Computed values

SevenNet-0 (machine-learned potential) run on orthorhombic BaPbRu2O6 (barium lead ruthenium oxide) (space group No. 44) finished: formation energy = -1.4 eV/atom
MACE-MPA-0 (machine-learned potential) run on tetragonal Sb2Te (space group No. 129) (remark: doubtful: it includes the strain energy of another functional's geometry) finished: formation energy = 0.2 eV/atom
MACE-MPA-0 (machine-learned potential) run on orthorhombic ordered Au2Sn0.5Si0.5Sb2 (space group No. 38) (remark: doubtful: it relaxed to a cell whose proportions differ from the given one's by over 8%) finished: formation energy = 0.1 eV/atom
DFT-PBEsol run on Mg2SSe (space group P3m1) finished: formation energy = -1.3 eV/atom
DFT-PBE run on trigonal HgSn2SeTe2 (space group No. 156) finished: formation energy = -0.2 eV/atom
PBE+SOC run on tetragonal CdRhGe3 (cadmium rhodium germanide) (space group No. 107) (remark: doubtful: it includes the strain energy of another functional's geometry) finished: formation energy = -0.1 eV/atom
PET-OMAD-S (machine-learned potential) run on monoclinic ordered Hf1.5Zr1.5N2 (space group No. 12) finished: formation energy = -1.6 eV/atom
PET-OMAD-S (machine-learned potential) run on orthorhombic ordered Sn0.7Si0.3 (space group No. 44) finished: formation energy = 0.2 eV/atom